ZnNiSnF6 in P312, No. 149 / r2SCAN+U / effective mass of electrons 5.10 m0
LaMgAg2Al in I-4m2 / r²SCAN / magnitude of the Mg quadrupole coupling constant 2.06 MHz / highest zero-field quadrupole resonance frequency of the Mg nuclei 0.619 MHz / EFG tensor eigenvalue Vzz for Ag 5.19 ×10²¹ V/m² / Ag quadrupolar asymmetry parameter ηQ 0.12 / EFG tensor eigenvalue Vzz for Al -1.07 ×10²¹ V/m² / Al quadrupolar asymmetry parameter ηQ 0.00
C11H18N2O2 in P-1, No. 2 / r2SCAN+rVV10 / closest H–N contact distance 1.03 Å / closest C–H contact distance 1.09 Å / closest C–O contact distance 1.24 Å / closest C–N contact distance 1.34 Å / minimum C–C interatomic distance 1.51 Å
C14H12N2O in P-1, No. 2 / r2SCAN+rVV10 / C 2p orbital occupancy per atom 2.7 / band center ε_2p − E_VBM of occupied C states -4.79 eV / H 1s orbital occupancy per atom 0.7 / band center ε_1s − E_VBM of occupied H states -5.36 eV / O 2p orbital occupancy per atom 4.7 / band center ε_2p − E_VBM of occupied O states -3.22 eV
Pd4Cu3In in I4/mmm, No. 139 / r²SCAN / In 5p orbital occupancy per atom 2.1 / occupied In 5p band centre relative to EF -3.93 eV
ScHfPdCu in F-43m, No. 216 / r²SCAN / ħω_p 4.41 eV / vF,rms 4.36 ×10⁵ m/s / figure of merit ρ0λ 11.5 ×10⁻¹⁶ Ω m²
ordered Hg0.5Zn0.5Se in R3m, No. 160 / r2SCAN+rVV10 / me* in the ab plane 0.038 m0 / c-axis electron effective mass 0.065 m0
Na2AgAlAs2 in Ibam / r2SCAN shifted to the HSE06 gap / n∞ 3.02 / high-frequency dielectric constant 9.12 / RI at 589 nm 3.64 / static electronic birefringence 0.294 / birefringence Δn at 589 nm 0.584 / direct-transition absorption onset at α = 1 × 10⁴ cm⁻¹ 1.37 eV
Cu2MnF8 in Fmm2 / r2SCAN+U / average volume of copper atoms by Bader partitioning 9.1 Å3 / average volume of manganese atoms by Bader partitioning 6.3 Å3 / average volume of fluorine atoms by Bader partitioning 11.9 Å3
La4ZnGa2 in R-3m / r²SCAN (remark: metallic, and in good metals electrons carry most of the heat) / bulk-to-shear modulus ratio 2.66 / speed of sound (longitudinal) 3.26 km/s / shear-wave speed cs 1.63 km/s / Debye sound velocity vD 1.83 km/s / Debye temperature 176 K / theoretical minimum κL 0.38 W/(m K)
CaTiF5 in C2/c, No. 15 / r2SCAN+U / net magnetization 0.14 Bohr magnetons per atom
BaAgAu2Zn in I-4m2, No. 119 / r²SCAN / Zn 3d orbital occupancy per atom 10 / occupied Zn 3d band centre relative to EF -7.45 eV
Sr2HCl2F in P-4m2, No. 115 / r²SCAN / effective mass of electrons 0.55 m0
MgIr4Zn2Ge in P4/mmm, No. 123 / r²SCAN / unscreened free-electron (Drude) plasma energy 6.58 eV / lowest unscreened intraband plasma energy over electric-field directions 6.39 eV / energy of the lowest plasmon mode 20.04 eV / solar-weighted absorptance of an optically thick sample 41 % / T_lum (film thickness 10 nm) 29 % / bandwidth of hyperbolic dispersion 0.00 eV
ScZnSn in P63/mmc / r²SCAN / D(EF) with spin-orbit interaction 0.44 per eV per atom
Ba4AuZn3 in Pmm2, No. 25 / r²SCAN / rigidity modulus 4.7 GPa / elastic modulus (E) 13.2 GPa / Poisson's coefficient ν 0.41 / density 5.64 g/cm3 / bulk modulus B 23.8 GPa / universal anisotropy index A^U 5.2
rock salt thorium monophosphide / r²SCAN / Th 6d orbital occupancy per atom 2.7 / Th 5f orbital occupancy per atom 0.5 / occupied Th 5f band centre relative to EF -2.00 eV / P 3p orbital occupancy per atom 3.6 / occupied P 3p band centre relative to EF -3.19 eV
MnCoP in Pnma, No. 62 / r²SCAN / ρλ along the worst axis 33.0 ×10⁻¹⁶ Ω m² / current spin polarization 44 %
Na3La2NdTe6 in C2/m, No. 12 / r2SCAN+rVV10 / effective mass of electrons 0.49 m0
Sr2MnSnO6 in P4/mmm, No. 123 / r2SCAN+U / effective mass of electrons 0.41 m0
La2HfPd9 in P4/mmm, No. 123 / r²SCAN / D(EF) 0.22 per eV per atom
yttrium(III) nitrate in P21/c, No. 14 / HSE06 / calculated Eg^dir 5.36 eV / calculated Eg (with SOC) 5.36 eV
Cs2NaTiF6 in C2/m / r2SCAN+U / Cs 5p orbital occupancy per atom 5.9 / band center ε_5p − E_VBM of occupied Cs states -8.67 eV / Ti 3d orbital occupancy per atom 2.0 / band center ε_3d − E_VBM of occupied Ti states -3.65 eV / F 2p orbital occupancy per atom 5.7 / band center ε_2p − E_VBM of occupied F states -5.46 eV
CaGeSiO5 in C2/c, No. 15 / r²SCAN / closest Si–O contact distance 1.63 Å / closest Ge–O contact distance 1.80 Å / closest Ca–O contact distance 2.25 Å